## BaMgSnSe4 (P4/nbm, #125), cell parameters taken from BaMgTiSe4
DFT-HSE06 results
calculated band gap: 2.60 eV

## KSbTe2 (C2/c, #15)
DFT-r2SCAN results
formation energy: -0.61 eV/atom

## LaYO2 (R-3m, #166)
SevenNet-0+D3(BJ) (machine-learned potential) results
elastic constant C44: 16.43 GPa
Poisson's ratio (Hill average): 0.385
longitudinal speed of sound in a polycrystal: 5.186 km/s
transverse speed of sound in a polycrystal: 2.246 km/s
elastic Debye temperature: 276.0 K

## FeIr2Al3 (P4/mmm)
HISS results
remark: without LO-TO splitting
highest zone-center phonon: 450 cm-1

## CaInFeF6 (P3m1)
DFT-HSE06 results
calculated band gap: 2.03 eV

## Ag3TaSe2Te2 (Cmm2, #35)
DFT-PBEsol results
hole mass (harmonic mean over directions): 0.454 m_e
shear modulus (Hill average): 11.87 GPa
Young's modulus (Hill average): 30.65 GPa
Poisson's ratio (Hill average): 0.291
longitudinal speed of sound in a polycrystal: 2.510 km/s

## Rb2CaMgF6 (Fm-3m, #225)
r²SCAN+D3(BJ) results
calculated band gap: 8.04 eV

## AlB4N5 (I-4m2), at 5 GPa
DFT-r2SCAN results
change in volume: -1.428 %

## RhPCl2 (P3m1, #156)
PBEsol+DMFT results
largest lasting moment of a d shell in the paramagnet: 0.025 μB
largest instantaneous moment of a d shell: 1.163 μB

## Na2SnGeTe4 (Fmm2, #42)
r²SCAN+D3(BJ) results
remark: doubtful
hole mass (harmonic mean over directions): 0.820 m_e

## molybdenum mononitride (P6_3/mmc, #194), biaxial ε∥ = -2.4%, (11-20) plane
r²SCAN+SOC results
density of states within about 0.2 eV of the Fermi level: 0.357 states/eV per atom
energy relative to the unstrained cell: 29.14 meV/atom
mean in-plane stress, positive in tension: -19.88 GPa

## Gd3Pd2Rh4In3 (Imm2, #44)
PET-OMat-S (machine-learned potential) results
remark: doubtful: the cell and its end members may not have kept one structure
energy of mixing from GdPd2In and GdRh2In in the Fm-3m structure: 16.98 meV/atom

## CaSnS3 (R-3c, #167)
DFT-PBEsol results
remark: without LO-TO splitting
highest zone-center phonon: 343 cm-1

## WC-type zirconium monotelluride, biaxial ε∥ = +0.8%, (10-10) plane
DFT-r2SCAN results
remark: without LO-TO splitting
highest zone-center phonon: 200 cm-1

## Mo2PtCo (Pmm2, #25)
DFT-r2SCAN results
lowest optical phonon at the zone centre (negative if imaginary): 121.1 cm⁻¹

## V2PtS4Se2 (P3m1, #156), cell parameters taken from Sn2PtS4Se2
PBEsol+SOC results
density of states within about 0.2 eV of the Fermi level: 0.731 states/eV per atom
largest spin moment on one atom: 1.360 μB
largest orbital moment on one atom, in size: 0.030 μB

## Cu2CdGeSSe3 (Cm), at 4 GPa
PBEsol+U results
calculated smallest direct gap: 0.544 eV

## PbSbO2I (Cmcm, #63)
DFT-PBEsol results
remark: doubtful
hole mass (harmonic mean over directions): 0.876 m_e

## nickel thiogallate (C2/m, #12), uniaxial strain ε = -4.5% along [010]
rVV10+SOC results
largest spin moment on one atom: 1.122 μB
largest orbital moment on one atom, in size: 0.092 μB

## BaAs3 (C2/m, #12), biaxial ε∥ = -0.8%, (001) plane
DFT-HSE06 results
volume: 27.6 Å³/atom

## SrLi2O2 (I4_1/amd, #141)
DFT-PBEsol results
bulk modulus: 71 GPa

## Ga3NSb2 (I-4m2), on the lattice of In3NSb2
DFT-r2SCAN results
remark: without LO-TO splitting
highest zone-center phonon: 303 cm-1

## In3GaAl2N6 (P3m1), -1.2% biaxial strain in the (0001) plane
PET-OMAD-S (machine-learned potential) results
volume: 12.9 Å³/atom

## Y5InN6 (P2/m)
DFT (LDA) results
calculated band gap: 0.51 eV